DFT results

[DFT-r2SCAN] SrSe2O5 [P-1], (001) surface: surface energy = 0.24 J/m²
[the study of a defect (r2SCAN, against HSE06's band edges)] GaAl3P4 [P-43m, no. 215], Be_Al: defect formation energy (DFE) with EF at the center of the band gap, under defect-favoring growth conditions = 0.34 eV
[DFT-HSE06] BaW2O6 [C2/m, no. 12]: theoretical lowest direct bandgap = 2.60 eV, theoretical Eg (with SOC) = 2.48 eV, calculated density = 7.35 g/cc, decomposition energy ΔEd (compound minus competing phases) = 56 meV per atom
[DFT-r2SCAN] BiInO2 [P63/mmc], (20-21) surface: surface energy = 0.83 J/m²
[DFT-HSE06] SrLaFeO4 [I4mm, no. 107]: theoretical lowest direct bandgap = 3.62 eV, calculated density = 6.10 g/cc, decomposition energy ΔEd (compound minus competing phases) = 15 meV per atom
[DFT-r2SCAN] TiNbB2 [Amm2, no. 38]: elongation of the equilibrium morphology = 1.04, flatness of the minimum-surface-energy crystal shape = 1.07, surface area fraction of the dominant form on the equilibrium crystal shape = 39 %, weighted surface energy of the Wulff shape = 3.113 J/m², E_form (5 nm NP) = -0.608 eV per atom, sphericity of the Wulff shape = 0.94
[DFT-r2SCAN] Zr2Ti2GaC3 [P63/mmc]: calculated density = 5.88 g/cc, decomposition energy ΔEd (compound minus competing phases) = 42 meV per atom, cohesive energy = 6.70 eV per atom, total density of states (TDOS) at EF = 0.20 per eV per atom
[a hydrogen-like model (on r2SCAN's band mass)] LaScSe3 [Pnma], Hf on La's site (remark: a hydrogen-like estimate): depth of the defect donor level from the conduction band edge (HSE06 hybrid functional) = 0.01 eV, min(ET − EV, EC − ET) for the deepest defect level in HSE06 = 0.01 eV
[DFT-r2SCAN] In5SnSb3Te [P1, no. 1]: calculated density = 5.50 g/cc, decomposition energy ΔEd (compound minus competing phases) = 4 meV per atom, cohesive energy = 2.75 eV per atom
[DFT-r2SCAN] BaCu2In5 [Immm], (103) surface (remark: on (103), C next to Ba and Cu, O to Ba and In): r2SCAN CO2* dissociation barrier = 0.90 eV, DFT-r2SCAN reaction barrier for CO2 dissociation starting from the free molecule and clean surface = 0.619 eV, r2SCAN transition-state energy for CO2 dissociation = 0.62 eV
[DFT-r2SCAN] Sr8PtSi2O14 [C2, no. 5]: bulk modulus B0 = 92 GPa
[DFT-r2SCAN] Ba7ScW8O32 [I-4], (103) surface: surface energy = 0.50 J/m²
[DFT-r2SCAN] CrSi2-type NbGe2(22-43) surface: surface energy = 1.59 J/m²
[r2SCAN+rVV10, averaged at 300 K] zinc-blende BePo: average effective mass of holes = 0.36 m_0
[DFT-r2SCAN] Hf4GeC2 [Cmcm, no. 63]: mean atomic volume = 15.6 Å³/atom
[HSE06+D3] chalcopyrite CuAlS2: E_f = -0.97 eV per atom
[the study of a defect (r2SCAN, against HSE06's band edges)] AgCuHgSiSe4 [I-4, no. 82], O_i: defect formation energy (DFE) with EF at the center of the band gap, under defect-favoring growth conditions = 2.94 eV, interstitial E_f at EF = Eg/2 (elemental chemical potential) = -1.27 eV
[DFT-r2SCAN] NiCrO4(010) surface [Cmcm, no. 63]: surface energy = 0.77 J/m²
[r2SCAN+rVV10] BaAgPb4 [Cmcm, no. 63]: calculated density = 9.81 g/cc, cohesive energy = 3.25 eV per atom, total density of states (TDOS) at EF = 0.44 per eV per atom
[DFT-r2SCAN] Sc4CS2 [R-3m, no. 166]: G = 57 GPa, modulus of elasticity = 143 GPa
[DFT-HSE06] Ag2BeSiTe4 [I-4, no. 82]: theoretical lowest direct bandgap = 1.86 eV, theoretical Eg (with SOC) = 1.50 eV
[DFT-r2SCAN] AgCdInS3 [Pna2_1, no. 33]: calculated density = 4.79 g/cc, decomposition energy ΔEd (compound minus competing phases) = 1 meV per atom, cohesive energy = 3.19 eV per atom
[r2SCAN+rVV10] Sc3BiO [Pm-3m] (remark: the magnetic order is undecided): maximum local magnetic moment = 0.31 μ_B, saturation magnetization = 0.27 T, unsigned degree of spin polarisation at EF = 28 %, min(E_non-FM) − EFM = 4 meV per magnetic atom
[DFT-r2SCAN] Ba9Nb10O30(21-1) surface [P-1, no. 2]: surface energy = 1.18 J/m²